Q: What does vdW-DF2 give for CaY₂Te₃ [P3̄m1, trigonal] (remark: doubtful: it includes the strain energy of another functional's geometry)?
A: The formation energy is -1.38 eV/atom.

Q: What does r2SCAN give for a neutral Cu-on-Ga antisite in CuInGa4O8 [F-43m] (28-atom cell)?
A: The density of states within about 0.4 eV of the Fermi level is 0.186 states/eV per atom, the spin polarisation near the Fermi level is -84.83 %, the net spin moment of the cell is 2.001 μB and the largest spin moment on one atom is 0.666 μB.

Task: estimate the r2SCAN result for V_Al (q = 0) (next to 12 Al) in CoCuAl₄ [P3m1, trigonal] (24-atom cell).
Answer: density of states within about 0.4 eV of the Fermi level 0.419 states/eV per atom, spin polarisation near the Fermi level -24.02 % and largest spin moment on one atom 1.113 μB

Task: estimate the PBEsol result for Sc2PSe [Pmmn].
Answer: volume 18.9 Å³/atom

Q: What does PBEsol give for LaVN₂ [P3₁21, trigonal]?
A: The volume is 14.5 Å³/atom.

Q: What does optPBE-vdW give for In_Ga in a sheet of GaBNP (1 in 8)?
A: The ionization potential is 5.52 eV.

Task: estimate the rev-vdW-DF2 result for Hf₂TiS₄Se₂ [Cm, monoclinic].
Answer: volume 21.9 Å³/atom

Q: What does MACE-MPA-0 (machine-learned potential) give for Cu_Zn (q = 0) (site 3 of 3) in MgLa₂Cu₃Zn₄ [P4̄m2, tetragonal] (30-atom cell, from the pure elements)?
A: The formation energy is 0.25 eV.

Task: estimate the PBEsol result for V_C (q = 0) (next to 3 Nb and 3 Ti) in NbTi₂C₃ [P3̄m1, trigonal] (24-atom cell).
Answer: density of states within about 0.4 eV of the Fermi level 0.282 states/eV per atom

Task: estimate the PBEsol result for Ag_Ga in V₂GaC [P6₃/mmc, hexagonal] (1 in 8).
Answer: density of states within about 0.4 eV of the Fermi level 0.568 states/eV per atom

Q: What does LDA give for AuSbS2 [P-1]?
A: The electron effective mass is 0.36 m_e.

Task: estimate the HSE06 result for As_Pd in CsCl-type PdCu (1 in 16) (remark: doubtful).
Answer: density of states within about 0.4 eV of the Fermi level 0.223 states/eV per atom

Q: What does GW (G0W0 from HSE06) give for RbKMn₂Cl₆ [Cmmm, orthorhombic]?
A: The calculated band gap is 4.99 eV.

Task: estimate the PBEsol result for Ge_Si (q = 0) in LaIrGe₂Si [I4mm, tetragonal] (25-atom cell).
Answer: density of states within about 0.4 eV of the Fermi level 0.321 states/eV per atom

Task: estimate the HSE06 result for Zr₁₃V₂Ni₁₂Al₃ [Pm, monoclinic] (far pair) (remark: doubtful: it includes the strain energy of another functional's geometry).
Answer: interaction energy of the pair (negative for attraction) 0.636 eV

Task: estimate the HSE06 result for Cd_Tl in KTl₂TaSe₄ [I4̄2m, tetragonal] (12.5% Cd).
Answer: calculated gap between filled and empty levels 0.693 eV

Task: estimate the r2SCAN result for La₄In₂O (100) [I4/mmm, tetragonal] (4.9 Å film).
Answer: mean distance to the nearest neighbour 2.825 Å, distance between the film's outermost nuclei 2.991 Å and shortest distance between two atoms 2.329 Å

Task: estimate the PBEsol result for Mg substituting for Cu in Sr2Cu2SSeF2 [P4mm] (1 in 8).
Answer: substitution energy 0.31 eV

Q: What does PET-OMAD-S+D3(BJ) (machine-learned potential) give for V_S (q = 0) (site 4 of 5) in Hf₂Sn₃S₁₀ [P3̄m1, trigonal] (45-atom cell, from the pure elements)?
A: The formation energy is 1.98 eV.

Task: estimate the HSE06 result for TiPt₂Al₄ (101̄1) [R3̄m, rhombohedral] (10.9 Å film).
Answer: calculated band gap 0.00 eV

Q: What does PET-OMat-S (machine-learned potential) give for In_Au (next to 6 Au and 6 Pd) in Pd₂Au₇ [P3̄1m, trigonal] (1 in 21)?
A: The substitution energy is -0.99 eV.

Task: estimate the PBEsol result for Mg4RhPd2Au [R-3m].
Answer: density of states within about 0.2 eV of the Fermi level 0.417 states/eV per atom

Q: What does PBEsol give for perovskite calcium ruthenium trioxide (001) (10.6 Å film) (remark: doubtful: the result may have an error that comes from the set-up or the analysis)?
A: The largest spin moment on one atom is 1.109 μB.

Q: What does HSE06 give for MgZn₄S₄Se [Imm2, orthorhombic]?
A: The formation energy is -1.06 eV/atom.